Calculated properties

* Al6PSb5 (Pmmm): r²SCAN DOS near EF (about ±0.4 eV) 0.457 states/eV per atom
* Al2Ag2Co (R3m), nonmagnetic calculation: GGA-PBEsol DOS near EF (about ±0.4 eV) 0.667 states/eV per atom, total energy with respect to the ferromagnetically initialised solution 45.69 meV per Co atom
* Mg3NbIr4 (I4/mmm): HSE DOS near EF (about ±0.4 eV) 0.211 states/eV per atom
* Sn2Ta2SSe7 (P3m1): LDA DOS near EF (about ±0.4 eV) 0.357 states/eV per atom
* Zn3MgEu4Ge4 (Imm2): HSE DOS near EF (about ±0.4 eV) 0.143 states/eV per atom, spin polarisation of the electronic states near the Fermi level 51.95 %, maximum atom-resolved spin moment 6.952 μB
* In2Ga2B2AsSb5 (Pmm2), at 3 GPa: GGA-PBEsol DOS near EF (about ±0.4 eV) 0.073 states/eV per atom
* IrPtCo6Si4 (Pm): GGA-PBEsol DOS near EF (about ±0.4 eV) 0.843 states/eV per atom, spin polarisation of the electronic states near the Fermi level -12.69 %, maximum atom-resolved spin moment 0.646 μB
* CuTa6C3S6 (C2/m): HSE DOS near EF (about ±0.4 eV) 0.186 states/eV per atom
* AlPt12Fe3 (P4/mmm): optB88-vdW (remark: not the ground state) DOS near EF (about ±0.4 eV) 1.010 states/eV per atom, spin polarisation of the electronic states near the Fermi level -31.80 %, maximum atom-resolved spin moment 3.141 μB
* AlNiCoSi2 (Pm): EV93 DOS near EF (about ±0.4 eV) 0.237 states/eV per atom
* spinel Ti2MgO4, -1.2% uniaxial deformation along [111]: GGA-PBEsol DOS near EF (about ±0.4 eV) 0.573 states/eV per atom, strain energy Es 0.935 meV/atom, applied uniaxial stress (σ > 0 for tension) -2.188 GPa
* FeMn5C2 (Pmn2_1): LAK DOS near EF (about ±0.4 eV) 1.098 states/eV per atom
* Ti4NbW3Cu4 (P-1), at 5 GPa: HSE12s DOS near EF (about ±0.4 eV) 0.513 states/eV per atom
* Ta6W5Nb (Immm): HSE DOS near EF (about ±0.4 eV) 0.731 states/eV per atom
* GaAlHg2Ti2Hf2 (Pmm2): HSE12 DOS near EF (about ±0.4 eV) 0.586 states/eV per atom
* RuIrO4 (Pmn21), +2.4% biaxial strain in the (001) plane: LDA (remark: doubtful: the average over energy may be far from the value at the Fermi level itself, and can even change the other way) DOS near EF (about ±0.4 eV) 0.537 states/eV per atom